Computed values

Within DFT-PBEsol, CsC2 (space group I4/mmm, #139) is found to have an electronic density of states near the Fermi level (within about 0.2 eV) of 0.540 states/eV per atom, an avg. Fermi velocity v_F of 4.285 10⁵ m/s, a Drude ħω_p (rms average over x, y and z) of 3.205 eV, an ab-plane unscreened plasma frequency of 0.460 eV, a Drude plasma frequency for light polarized along c of 5.514 eV and a ρ_0λ averaged over transport directions of 22.36 10⁻¹⁶ Ω m².
Within MS-PBEl, In3GaAs2Bi2 (space group Pmm2, #25) (same cell size and shape as In3GaAs2Sb2) is found to have an electronic density of states near the Fermi level (within about 0.2 eV) of 0.041 states/eV per atom.
Mo4NbV (space group P-3m1, #164) was studied in DFT-PBEsol (remark: doubtful), where its electronic density of states near the Fermi level (within about 0.2 eV) equals 0.508 states/eV per atom.
Within r²SCAN+rVV10, AlCuPd2 (space group P4/mmm, #123) is found to have an electronic density of states near the Fermi level (within about 0.2 eV) of 0.188 states/eV per atom, an avg. Fermi velocity v_F of 7.376 10⁵ m/s, a Drude ħω_p (rms average over x, y and z) of 4.950 eV, an ab-plane unscreened plasma frequency of 4.314 eV, a Drude plasma frequency for light polarized along c of 6.024 eV and a ρ_0λ averaged over transport directions of 17.41 10⁻¹⁶ Ω m².
Within r²SCAN+D3(BJ), RuNb2 (space group P-3m1, #164) (at 2 GPa) is found to have an electronic density of states near the Fermi level (within about 0.2 eV) of 0.430 states/eV per atom.
MnP-type NiSi (space group Pnma, #62) was studied in DFT-PBEsol, where its electronic density of states near the Fermi level (within about 0.2 eV) equals 0.265 states/eV per atom.
InZnSc2 (space group Fm-3m, #225) (same cell size and shape as Sc2ZnAl) was studied in DFT-r2SCAN, where its electronic density of states near the Fermi level (within about 0.2 eV) equals 0.688 states/eV per atom, its avg. Fermi velocity v_F equals 2.982 10⁵ m/s, its Drude ħω_p (rms average over x, y and z) equals 3.225 eV and its ρ_0λ averaged over transport directions equals 16.81 10⁻¹⁶ Ω m².
Ir2Ru4NbTa (space group I4/mmm, #139) (same cell size and shape as TaNbRu4Ni2) was studied in DFT-PBEsol, where its electronic density of states near the Fermi level (within about 0.2 eV) equals 0.847 states/eV per atom.
eta-AuSn4 (space group Ccce) was studied in BEEF-vdW, where its electronic density of states near the Fermi level (within about 0.2 eV) equals 0.504 states/eV per atom.
Within DFT-PBEsol, Y3Ir2CuAl3 (space group P-62m) is found to have an electronic density of states near the Fermi level (within about 0.2 eV) of 0.524 states/eV per atom.
Al4ZrY (space group F-43m, #216) was studied in DFT-PBEsol, where its electronic density of states near the Fermi level (within about 0.2 eV) equals 0.371 states/eV per atom, its modulus of rigidity (Hill average) equals 82.40 GPa, its VRH-averaged elastic modulus E equals 194.4 GPa, its stiffness matrix element C11 equals 221.5 GPa, its stiffness matrix element C12 equals 40.85 GPa and its stiffness matrix element C44 equals 77.49 GPa.
Within rev-vdW-DF2, SnAgBa (space group Imm2, #44) is found to have an electronic density of states near the Fermi level (within about 0.2 eV) of 0.364 states/eV per atom.
Within rMS-RPBEl, SnCuBaSb (space group Cmcm, #63) is found to have an electronic density of states near the Fermi level (within about 0.2 eV) of 0.376 states/eV per atom.
AuNb4SiC2 (space group P-6m2, #187) was studied in optB88-vdW, where its electronic density of states near the Fermi level (within about 0.2 eV) equals 0.561 states/eV per atom.
Tl2Zn (space group I4/mcm, #140) was studied in DFT-PBEsol, where its electronic density of states near the Fermi level (within about 0.2 eV) equals 0.434 states/eV per atom.
Within WC, SnScMg2 (space group P4/mmm, #123) (at 4 GPa) is found to have an electronic density of states near the Fermi level (within about 0.2 eV) of 0.368 states/eV per atom and an avg. Fermi velocity v_F of 6.398 10⁵ m/s.